Calculated properties

At the r2SCAN level, interstitial Zr in amorphous Ru<sub>37</sub>Ta<sub>37</sub>N<sub>26</sub> (relaxed from the largest voids, mean over sites) (remark: a learned potential made the glass) shows an electrons lost by Zr at the lowest-barrier hop's transition state (Bader analysis) of 1.82 e, a V<sub>Bader</sub>(Zr) at the lowest-barrier saddle point of 12.2 Å3, a μ(Zr) at the saddle point, lowest-barrier hop of 0 μB and a Zr nearest-neighbor distance in the transition state of the easiest hop of 2.12 Å. At the r2SCAN on r2SCAN+rVV10 geometries level, a surface Zr atom (bonded to 6 O, and to Cl of the adsorbate; 1.6 Å below the adsorbate-free surface's top heavy atom) beside the adsorbed product of the step O-H* + SiH2Cl2 → O-SiH2Cl* + HCl on OH-terminated m-ZrO<sub>2</sub>(-111) (4.5 bridging OH nm⁻²) (coverage 0.75 per nm²) (remark: the product may have lower forms) shows a ground-state partial charge on Zr from Bader analysis of 2.64 e and a final-state partial charge on Zr from Bader analysis, including the charge of the core hole of 2.69 e. At the r2SCAN level, Zr migration by the vacancy mechanism in Mo2C (space group Pbcn) (on Mo's site, paired with a vacancy of Mo, axes a < c < b) shows a zirconium Bader net charge in the minimum-energy state of 1.64 e, a magnetic moment of Zr in the lowest-energy state of 0 μB, a relaxation volume in the lowest-energy state of 1.1 Å3 and a d<sub>min</sub>(Zr-C) in the lowest-energy configuration of 2.19 Å. According to r2SCAN, the La-vacancy pair (La<sub>Hf</sub>–V<sub>O</sub>) in hafnium zirconium oxide (HfZrO<sub>4</sub>) (space group Pc) (polar orthorhombic phase, Hf and Zr in alternate (001) planes, charge +1, on the O site with 2 Hf at 2.04 to 2.13 Å and 1 Zr at 2.17 Å) has a Bader charge on a single Zr atom at 3.9 Å from the defect centre of 2.68 e, a mean QTAIM charge q(O) of 3 atoms 4.8 Å from the centre of the defect of -1.33 e and a Bader charge on a single Zr atom at 5.3 Å from the defect centre of 2.67 e.